DFT results

compound, space group, case, theory, theoretical largest energy gap near the Fermi level [eV], theoretical energy separation between the highest filled and lowest empty states [eV]
RhSrO6At, P312, "neutral At self-interstitial, supercell of 27 atoms", r2SCAN, 0.500, 0.000